DFT results

the barium calcium molybdenum oxide BaCaMo$_4$O$_8$ (Amm2, orthorhombic) was studied in r2SCAN+D3(BJ), where its ΔE$_f$ equals -2.11 eV/atom.

Ti$_2$Pt intermetallic (I4/mmm, tetragonal) was studied in r2SCAN meta-GGA, where its ΔE$_f$ equals -0.77 eV/atom.